C4H8Cl2NpO3 (space group C2/c, no. 15) by r2SCAN+rVV10 => average electron effective mass 13.00 mₑ
NbO2F (space group Ima2) by r²SCAN => average electron effective mass 0.79 mₑ
RbK2Au3Sb2 (space group R-3m) by r2SCAN+rVV10 => average electron effective mass 0.23 mₑ
ZrSm3Rb3Se8 (space group R-3m, no. 166) by r2SCAN+rVV10 => average electron effective mass 0.69 mₑ
Mg2TlNaCl8 (space group P2/m, no. 10) by r²SCAN => average electron effective mass 0.85 mₑ
Ba5SiO4Cl6 (space group C2/c) by r²SCAN => average electron effective mass 0.65 mₑ
SrFeTe2O6 (space group C2/c, no. 15) by r2SCAN+U => average electron effective mass 4.50 mₑ
Tl3GeF7 (space group Cm, no. 8) by r2SCAN+rVV10 => average electron effective mass 0.90 mₑ
C26H18Br2Cl2CuN4O6S2 (space group P-1) by r2SCAN+rVV10 => average electron effective mass 11.00 mₑ
Ca3Fe2O5Br2 (space group I4/mmm) by r2SCAN+U+rVV10 => average electron effective mass 27.00 mₑ
silver tungsten sulfide (Ag2WS4) (space group P-42m, no. 111) by r2SCAN+rVV10 => average electron effective mass 1.30 mₑ
RuNiTi2Sb2 (space group I-42d, no. 122) by r²SCAN => average electron effective mass 1.10 mₑ
holmium stannate (Ho2Sn2O7) (space group Fd-3m, no. 227) by r²SCAN => average electron effective mass 0.36 mₑ
VNbTaO6 (space group P-31c, no. 163) by r2SCAN+U => average electron effective mass 1.60 mₑ
CuLiNa2Te2 (space group Ibam, no. 72) by r²SCAN => average electron effective mass 0.20 mₑ
Li3CoMnO6 (space group C2) by r2SCAN+U => average electron effective mass 4.60 mₑ